Simulation summary

CH3CHI adsorbed on Ru(0001) precovered with 1.9 (MeCp) per nm², 1.59 nm² cell
functional: RPBE//rev-vdW-DF2
remark: the same calculation in rev-vdW-DF2 missed its lab check on clean surfaces; an adsorbed state may be short-lived
formation energy (against CH4(g), HI(g) and H2(g)): 3.39 eV

low-cristobalite SiO₂(101) (single-silanol coverage: 4.9 nm⁻²), band of the rock of CH3 bonded to Si (mixed with the motion of the slab's own bonds; the 3rd highest in wavenumber of 3 such; one mode per cell) at the reacting site after the step O-H* + SiMe3(NMe2) → O-SiMe3* + HNMe2, supercell cross-section 1.6 nm²
functional: PBEsol
remark: not checked against measurements; the product may have lower forms; less sure, as it couples to atoms that were held; rough, from few k-points
infrared intensity (per cell, summed over both in-plane directions): 32 km/mol

Mo(CO)₆ adsorbed on the Mo(321) surface precovered with 10.8 × 10^14 H atoms/cm², cell cross-section 1.67 nm^2
functional: optB88-vdW//rev-vdW-DF2
remark: the same calculation in rev-vdW-DF2 missed its lab check on clean surfaces; it may split as it lands; an adsorbed state may be short-lived
change in adsorption energy from the clean surface (positive if weaker): 1.85 eV

additional nickel atom in the amorphous Nb₂O₅ matrix, charge q = +1, EF − E_VBM = Eg/2, mean of the per-cell minimum-energy sites
functional: r²SCAN
remark: not checked against measurements; a learned potential made the glass; charge or spin leaves the guest in some cells; the glass settled further in some cells
solution energy (against bulk Ni): -0.25 eV
solution energy (against a free Ni atom): -4.84 eV

HfO2 (Pca21), Lu on Hf's site, charge +1, spin 1, about C1 symmetry, nucleus: O with 3 Hf at 2.05 to 2.29 Å, 2.36 Å from the atom with the most spin
functional: r²SCAN on HSE06 geometries
remark: a lower, rearranged state exists; the electron may be partly the host's own; in a test radical the isotropic part was over 25% off the all-electron value
isotropic ¹⁷O hyperfine coupling a: -25.3 MHz
axial ¹⁷O hyperfine coupling b (A∥ = a + 2b): -24.6 MHz

chlorine transfer from adsorbed SiClOCH₃ to the Si-terminated HfSi(210) surface (b < c < a setting) to form adsorbed SiOCH₃
functional: harmonic transition-state theory on r²SCAN+rVV10//rev-vdW-DF2
remark: the same calculation in rev-vdW-DF2 missed its lab check on barriers
log10 of the forward rate constant in s⁻¹ (200 °C): 11.4
log10 of the forward rate constant in s⁻¹ (300 °C): 11.7
log10 of the forward rate constant in s⁻¹ (400 °C): 11.8
log10 of the backward rate constant in s⁻¹ (300 °C, per site at unit coverages): 9.6

hydroxylated α-Al₂O₃(0001) (15.3 bridging OH/nm²), band of the scissor of CH2 bonded to two C (one mode per cell) at the reacting site after the step O-H* + Ru(EtCp)2 → O-Ru(EtCp)* + EtCpH, supercell cross-section 1.4 nm²
functional: rev-vdW-DF2
remark: not checked against measurements; the product may have lower forms
infrared intensity (per cell, field normal to the surface): 0.0 km/mol

niobium trialuminide (NbAl₃) (I4/mmm), Cu diffusing by the vacancy mechanism, occupying the Al lattice site, associated with a missing Al atom
functional: optB86b-vdW on r²SCAN geometries
remark: not checked against measurements; activation energies built on it missed their lab check
migration barrier (within the (001) plane): 1.41 eV
upper bound on the migration barrier (in all three dimensions): 1.41 eV
top of the highest hop in which the guest moves (above the lowest guest-vacancy pair): 1.41 eV

gallium monoarsenide (GaAs), Ga_As center, energetically preferred configuration in each charge state
functional: DD-r²SCAN
remark: the spin is unsure
transition level above valence band (0/-1): 0.37 eV
pressure coefficient of the transition level's height above the valence band (0/-1): -15 meV/GPa
pressure coefficient of the transition level's depth below the conduction band (0/-1): 129 meV/GPa

near-interface Si_Ga in an a-Al₂O₃/a-InGaZnO₄ stack, at a depth of 0.3 Å in amorphous InGaZnO₄ from interface 2, 5-fold coordinated by O
functional: HSE06
remark: one site in one model; involves a charge at which the stack's own anions bond to each other; not converged with the cell's size; an unsure charge correction; this method missed its lab check
transition level above valence band of amorphous InGaZnO4 (+3/+1): 1.17 eV
transition level below conduction band of amorphous InGaZnO4 (+3/+1): 1.45 eV
transition level above valence band of amorphous Al2O3 (+3/+1): 1.04 eV
transition level below conduction band of amorphous Al2O3 (+3/+1): 4.40 eV

one H₂O molecule on free-standing graphene containing a divacancy with 4 N atoms substituted at its rim
functional: r²SCAN+rVV10
remark: r2SCAN+rVV10 missed its lab check on the few such cases measured; one such state, which may not be the lowest
energy relative to the free gas (dissociated and chemisorbed): -0.213 eV

reaction NiCp(NO)* → Ni(cyclo[CCHCHCHCH])(NO)* + H* on Si-terminated NiSi2(111) precovered with 5.2 I per nm², cell cross-section 1.15 nm^2
functional: RPBE//rev-vdW-DF2
remark: it binds differently on the clean surface
energy of the transition state less that on the clean surface, both relative to the gas: 1.35 eV

perovskite SrTiO₃:Ca,Hf (6 Ca_Sr + 6 Hf_Ti per 8 f.u.), space group P1, single quasi-random configuration, relaxed stress-free cell, referred to pseudocubic axes a ≤ b ≤ c
functional: r²SCAN+rVV10
remark: not checked against measurements; the perovskite cell's tilts and polarity may come from its cation order; omits the quantum motion that keeps real SrTiO3 non-polar; includes local shifts around the defects
mean polar displacement of Ti along a: 0.041 Å
mean polar displacement of Ti along b: 0.035 Å
mean polar displacement of Ti along c: 0.124 Å

hydroxylated m-ZrO₂(1̄11) at a bridging OH coverage of 4.5 nm⁻², C atom (bonded to 2 H, C and S) of intact adsorbed HexSH, at a coverage of 0.75/nm²
functional: r²SCAN ΔSCF on r²SCAN+rVV10 geometries
remark: its lab check passed, but had no case like this; at best metastable, as a reacted form is lower
core-level C 1s binding energy (from the vacuum level of the adsorbate-free surface, calibrated to one measured line): 290.30 eV

N vacancy near the interface of Si₃N₄ deposited on the polar faces of GaN, Ga-face (0001) GaN/a-Si₃N₄ interface 1, 1.5 Å into the Si₃N₄
functional: HISS
remark: one site in one model; shallow levels aren't counted; the defect moves or rebonds away from this site
stable charge with the Fermi level at the VBM of GaN: 1 e
stable charge with the Fermi level at the CBM of GaN: -1 e

molybdenum monocarbide (MoC) (P6̄m2), Fᵢ center, competing low-energy geometry, F_C plus the kicked-out C in an off-lattice position, F coordination: 6 Mo + 3 C, d(F–nearest ideal C site) = 0.43 Å
functional: r²SCAN
remark: rough, from a coarse k-mesh
relaxation volume: 7.6 Å³